{"formula": "Na2BiSbO4", "sg": "C2", "xc": "HSE06", "computed smallest direct gap [eV]": 2.030}
{"formula": "double perovskite LiBa2ReO6", "sg": "Fm-3m", "case": "(110) surface, 5.7 Å film", "xc": "PBEsol", "computed smallest direct gap [eV]": 2.453}
{"formula": "beta-Sn3N4", "sg": "P63/m", "case": "(0001) surface, 3.4 Å film", "measured": "bulk Sn3N4 (γ, spinel, Fd-3m): band gap 1.6 eV (direct, approximate)", "xc": "HSEsol", "computed smallest direct gap [eV]": 2.428}
{"formula": "LaYO3", "sg": "P-3m1", "xc": "r2SCAN+D3(BJ)-ATM", "computed smallest direct gap [eV]": 4.428}